Calculated properties

Q: What does r2SCAN meta-GGA give for the Hf-Fe-Ir-Sn compound HfFeIrSn in No. 216?
A: The magnitude of the Fe spin magnetic moment with spin-orbit coupling is 2.18 Bohr magnetons.

Q: What does r2SCAN meta-GGA give for the Sc-Pt compound Sc5Pt2 in No. 72?
A: The absorptive part ε2 of the interband dielectric function averaged from 800 to 2500 nm is 26.

Q: What does r2SCAN meta-GGA give for NiTe2 in Pa-3?
A: The number of electrons in occupied 3d states per Ni atom is 8.8, the centre of gravity of the occupied Ni 3d states with respect to the Fermi energy is -2.55 eV, the number of electrons in occupied 5s states per Te atom is 1.9, the centre of gravity of the occupied Te 5s states with respect to the Fermi energy is -12.03 eV, the number of electrons in occupied 5p states per Te atom is 4.2 and the centre of gravity of the occupied Te 5p states with respect to the Fermi energy is -3.88 eV.

Q: What does HSE06 hybrid DFT give for copper hafnium sulfide (Cu2HfS3) in No. 11?
A: The calculated electronic band gap is 1.40 eV.